| formula | system | method | remark | lower limit of log10 of the uptake rate on Co(0001) over that on Si3N4 (250 °C) | lower limit of log10 of the uptake rate on Co(0001) over that on Si3N4 (400 °C) | lower limit of log10 of the uptake rate on Co(0001) over that on Si3N4 (550 °C) | upper limit of log10 of the uptake rate on Co(0001) over that on Si3N4 (250 °C) | upper limit of log10 of the uptake rate on Co(0001) over that on Si3N4 (400 °C) | upper limit of log10 of the uptake rate on Co(0001) over that on Si3N4 (550 °C) |
|---|---|---|---|---|---|---|---|---|---|
| bare Co(0001) versus amorphous Si3N4 with 4.3 NH2 and 4.3 NH per nm² | initial uptake of MoF6 with no inhibitor, precursor at 10 Pa | transition-state theory on optB88-vdW//r2SCAN+rVV10 (no better than guessing on published processes) | r2SCAN+rVV10 missed its lab check on sticking probabilities; first steps on ideal surfaces, not a film's selectivity; one patch of a glass that a learned potential made; the limits are for a further step that takes 1 s or no time; the slab has a lower form; this approach missed its lab check on selectivity; uptake on Co(0001) may be too high | -1.8 | -3.8 | -6.1 | 0.5 | 1.8 | 2.4 |